First-principles data

Within PBEsol, ordered Sn₀.₅Ge₀.₂₅Si₀.₂₅O₂ [Cmm2] ((010) plane strained biaxially by -1.2%) is found to have a volume of 10 Å3/atom.
InLiO [P4/mmm] was studied in rSCAN, where its volume equals 13 Å3/atom.
trigonal GeSb₄Te₇ was studied in vdW-DF, where its volume equals 35 Å3/atom.
Within SevenNet-0 (machine-learned potential), SmY2O4Cl [P4/mmm] is found to have a volume of 18 Å3/atom.
ordered Cd₀.₅Hg₀.₅I₂ [P-4m2] was studied in PET-OMat-S+D3(BJ) (machine-learned potential), where its volume equals 40 Å3/atom.
NiAlF₅ [C2/m] ((001) plane strained biaxially by -1.6%) was studied in PBEsol, where its volume equals 11 Å3/atom.
CSi₇ [P-4m2] was studied in r²SCAN, where its volume equals 17 Å3/atom.
Within LDA, Sr₃ZrHfTiO₉ [Amm2] ((100) plane strained biaxially by -1.5%) is found to have a volume of 13 Å3/atom.